First-principles data

* HfNi4P2 (space group #136), (211) face, no spin: r2SCAN electron work function 4.58 eV
* AlB8Nb2Ti (space group #191), (0001) face: r2SCAN electron work function 4.81 eV
* Ge4Ta3Zr2 (space group #62), (120) face: r2SCAN electron work function 4.14 eV
* AuCuSn (space group #139), (110) face: r2SCAN electron work function 4.48 eV